crystal	space group	method	result
Sc6RuP2	P-62m, no. 189	DFT (r2SCAN)	magnetisation μ_0M 0.19 T; P(E_F) 53 %
MoFe4Rh	F-43m	DFT (r2SCAN)	magnetisation μ_0M 1.40 T; P(E_F) -47 %
Cs3PaSe3	C2/m, no. 12	r2SCAN+rVV10	magnetisation μ_0M 0.040 T
CrZrTi2S6	R3, no. 146	DFT (r2SCAN)	magnetisation μ_0M 0.23 T; P(E_F) 4 %